DFT results

According to PBEsol, the band of the antisymmetric deformation of SiH3 bonded to Si (2 modes per cell) at the reacting site before the step SiH3* → SiH* + H2(g) (at two bonded surface atoms (Si-SiH3 and Si-H)) on otherwise H-covered Si(110) (1.3 nm² cell) (remark: not checked against measurements; rough, from few k-points) has an infrared intensity (per cell, summed over both in-plane directions) of 120 km/mol.
At the PBEsol level, the band of the Si-O stretch of OH bonded to Si (mixed with the motion of the slab's own bonds; 4 modes per cell) at the reacting site before the step O-H* + SiMe3(NMe2) → O-SiMe2(NMe2)* + CH4 on amorphous SiO2 with 4.1 OH per nm² (1.5 nm² cell) (remark: not checked against measurements; one small patch, and a learned potential made the glass; rough, from few k-points) shows an infrared intensity (per cell, summed over both in-plane directions) of 580 km/mol.